Simulation summary

An O atom (bonded to 1 In and 2 Ga; 3.83 Å from the defect) at interstitial H (charge -1; as a hydroxyl; nearest metals Ga at 2.5 Å, In at 2.6 Å, Ga at 2.6 Å, In at 2.8 Å and Ga at 2.9 Å) in amorphous indium gallium oxide with an atomic In:Ga ratio of 1:2 was studied in LAK on r2SCAN geometries (remark: such values missed their lab check; a learned potential made the glass; metals trap two of the electrons, and in HSE06 such forms are almost never as stable as charge +1; includes a lasting rearrangement of the glass), where its ¹⁷O quadrupolar coupling constant C_Q equals 5.33 MHz.

Pt_{Si} in β-Si₃N₄ (P6₃/m, #176) (net spin 1 μB at charge -1 and 0 μB at charge -2) was studied in HSE06 (remark: the spin is unsure; such barriers missed their lab check, and real ones can be far lower), where its electron capture barrier Eb (classical, CCD, initial charge state q = -1) equals 1.75 eV, its Marcus electron-capture barrier, q = -1 equals 0.82 eV and its nonradiative hole capture barrier in the Marcus approximation, charge state -2 before capture equals 1.60 eV.